DFT results

According to r2SCAN+rVV10, a 2D sheet of MoZrSe2Te2 [Pm] (1L) has a density of states N(E) averaged over approximately E_F ± 0.2 eV of 0.498 states/eV per atom.
According to r2SCAN+rVV10, the (100) ordered PdSn0.5Ge0.5 surface [Pmn21] (7.1 Å thick film) (remark: doubtful) has a density of states N(E) averaged over approximately E_F ± 0.2 eV of 0.406 states/eV per atom.
According to r2SCAN, the (110) L10 AuPd surface (6.0 Å thick film) has a density of states N(E) averaged over approximately E_F ± 0.2 eV of 0.998 states/eV per atom.
According to r2SCAN+D3(BJ)-ATM, the (010) ordered NbAs0.5P0.5 surface [Imm2] (11.9 Å thick film) has a density of states N(E) averaged over approximately E_F ± 0.2 eV of 0.475 states/eV per atom.
At the PBEsol level, the (110) bcc Fe surface (9.8 Å thick film) shows a density of states N(E) averaged over approximately E_F ± 0.2 eV of 1.144 states/eV per atom, a spin polarization near the Fermi level of 21.56 % and a largest single-site spin moment (m_max) of 2.408 μ_B.
At the LDA level, a 2D sheet of SnTiSe4 [C2/m] (3-layer-thick film) shows a density of states N(E) averaged over approximately E_F ± 0.2 eV of 0.320 states/eV per atom.
According to PBE, the (100) MoTi3N2 surface [Imm2] (6.2 Å thick film) has a density of states N(E) averaged over approximately E_F ± 0.2 eV of 0.742 states/eV per atom.
According to PBE, the (110) surface of GeBiTe2 [P2/m] (12.3 Å film) (remark: doubtful) has a density of states N(E) averaged over approximately E_F ± 0.2 eV of 0.237 states/eV per atom.
According to PBE, rutile MoO2 [P42/mnm] has a density of states N(E) averaged over approximately E_F ± 0.2 eV of 0.308 states/eV per atom, a spin polarization near the Fermi level of 66.80 % and a largest single-site spin moment (m_max) of 1.810 μ_B.
At the PBEsol level, the (11-20) surface of RuCuAl4 [R-3m] (6.2 Å film) shows a density of states N(E) averaged over approximately E_F ± 0.2 eV of 0.652 states/eV per atom.
According to r2SCAN, tetragonal CsO2 has a density of states N(E) averaged over approximately E_F ± 0.2 eV of 2.250 states/eV per atom and a mean Fermi speed of 0.830 10⁵ m/s.
At the PBE level, the (110) surface of CSi4 [C2/m] (7.1 Å film) (remark: doubtful) shows a density of states N(E) averaged over approximately E_F ± 0.2 eV of 0.181 states/eV per atom.